Simulation summary

[rev-vdW-DF2] reaction Si(CH3)(N(CH3)2)* → N(CH3)2* + SiCH3* on W(110) (remark: this method missed its lab check): energy barrier for the surface reaction from the adsorbed initial state = 0.72 eV
[RPBE//rev-vdW-DF2] the reaction Ru(EtCp)2* → Ru(cyclo[C(CH2CH3)CCHCHCH])(EtCp)* + H* on Ru(10-15) precovered with 1.2 (EtCp) per nm², 1.69 nm² cell (remark: an adsorbate's ring lies on the surface, and has nearly left its metal; an adsorbed state may be short-lived; the reactant is unbound in this method, so this means little): energy barrier for the surface reaction from the adsorbed initial state = 0.87 eV